Computed values

r2SCAN+D3(BJ) gives Ag2BrI (#101) an average volume per atom of 31.1 Å^3/atom.

PET-OMat-S (machine-learned potential) predicts that zinc-blende BP (F-43m) (-3% biaxial strain in the (110) plane, other dimensions held) has a strain energy E_s of 28.45 meV per atom and a direction-averaged in-plane stress σ_ip (positive for tension) of -13.81 GPa.

DFT (PBEsol) gives Be2CdSe4Te2Zn3 (#1) a compression modulus of 60 GPa.

r2SCAN meta-GGA gives CaTi2O5 (calcium titanium oxide) (#5) a directional harmonic mean hole mass ⟨1/m_h*⟩⁻¹ of 5.311 mₑ.